Computed values

NaLaTi2O6 [I-42m, No. 121], under 4 GPa / PBEsol / length of lattice vector a: 5.363 angstrom / lattice parameter c: 7.755 angstrom / density ρ: 5.266 g/cm3 / average nearest-neighbor distance: 2.040 angstrom
GaBN2 [P-62m, No. 189] / r²SCAN+rVV10 / length of lattice vector a: 4.928 angstrom / lattice parameter c: 6.406 angstrom / density ρ: 4.014 g/cm3 / average nearest-neighbor distance: 1.559 angstrom
TaW3 [Fm-3m] / PBEsol / length of lattice vector a: 6.361 angstrom / density ρ: 18.90 g/cm3 / average nearest-neighbor distance: 2.755 angstrom
Y2InN3 [P-3m1, No. 164], under uniaxial strain of -1% in the [0001] direction / LDA / length of lattice vector a: 3.387 angstrom / lattice parameter c: 16.12 angstrom / density ρ: 6.939 g/cm3 / average nearest-neighbor distance: 2.367 angstrom / distance from yttrium to the closest atom in its first coordination shell: 2.352 angstrom / maximum first-shell bond length around yttrium: 2.401 angstrom
Nb3W3C2N4 [Cm] / r2SCAN / length of lattice vector a: 12.29 angstrom / lattice constant b: 2.937 angstrom / lattice parameter c: 7.557 angstrom / density ρ: 12.04 g/cm3 / average nearest-neighbor distance: 2.170 angstrom / β (conventional cell): 113.0 degrees
SnZnO2 [Imma, No. 74] / rev-vdW-DF2 / length of lattice vector a: 5.488 angstrom / lattice constant b: 5.570 angstrom / lattice parameter c: 9.035 angstrom / density ρ: 5.197 g/cm3 / average nearest-neighbor distance: 2.073 angstrom
InAlO3 [R32, No. 155] / PBEsol / length of lattice vector a: 5.192 angstrom / lattice parameter c: 13.61 angstrom / density ρ: 5.952 g/cm3 / average nearest-neighbor distance: 1.973 angstrom
Sb2S3, nanosheet / PBEsol / length of lattice vector a: 3.808 angstrom / lattice constant b: 10.74 angstrom / average nearest-neighbor distance: 2.510 angstrom / vertical height h between the lowest and highest atoms: 4.957 angstrom / distance from antimony to the closest atom in its first coordination shell: 2.436 angstrom / maximum first-shell bond length around antimony: 2.893 angstrom
SrMnTaO5 [C2/c, No. 15] / PBE+U / length of lattice vector a: 6.559 angstrom / lattice constant b: 9.611 angstrom / lattice parameter c: 7.589 angstrom / β (conventional cell): 110.7 degrees
GeSb2Se2Te2 [I-4m2] / r2SCAN / length of lattice vector a: 5.873 angstrom / lattice parameter c: 11.97 angstrom / density ρ: 5.864 g/cm3 / average nearest-neighbor distance: 2.916 angstrom
ordered Ta0.5Nb0.5N [Pmm2, No. 25] / PBE / length of lattice vector a: 2.891 angstrom / lattice constant b: 2.957 angstrom / lattice parameter c: 5.120 angstrom / density ρ: 11.45 g/cm3 / average nearest-neighbor distance: 2.228 angstrom
SrSnPb2 [P4/mmm] / r2SCAN / length of lattice vector a: 4.956 angstrom / lattice parameter c: 4.965 angstrom / density ρ: 8.451 g/cm3 / average nearest-neighbor distance: 3.505 angstrom / distance from lead to the closest atom in its first coordination shell: 3.505 angstrom / maximum first-shell bond length around lead: 3.508 angstrom